DFT (r2SCAN) gives Fr2ZnCdAs2 in P-6m2 (superlattice with a 2 + 2 repeat) an elastic stiffness c44 of 11.63 GPa, a polycrystalline Poisson's ratio ν (Hill average) of 0.258, a longitudinal sound velocity v_l (polycrystalline) of 2.885 km/s, an aggregate shear-wave velocity V_S of 1.647 km/s and a Debye temperature Θ_D from the average sound velocity of 167.7 K.